Task: estimate the r2SCAN+rVV10 result for a 5-atom Re cluster on bare TiC(100) (lowest heaped or upright form).
Answer: minimum Re–Re distance within the cluster 2.48 Å, shortest bond length to surface C 1.93 Å, Bader charge transfer from the cluster to the support (positive when the cluster loses electrons) 0.48 e, total Hirshfeld spin moment of the cluster 2.3 μ_B and cluster adhesion energy referenced to the unrelaxed gas-phase cluster in its supported shape (positive means bound) 14.03 eV

Task: estimate the r2SCAN+rVV10 result for a 5-atom Re cluster on a free monolayer of MoS2, with one top S in 16 missing (lowest flat-lying form) (remark: the flat form isn't level).
Answer: minimum Re–Re distance within the cluster 2.30 Å, shortest bond length to surface S 2.26 Å, Bader charge transfer from the cluster to the support (positive when the cluster loses electrons) 1.20 e, total Hirshfeld spin moment of the cluster 0.8 μ_B and cluster adhesion energy referenced to the unrelaxed gas-phase cluster in its supported shape (positive means bound) 8.61 eV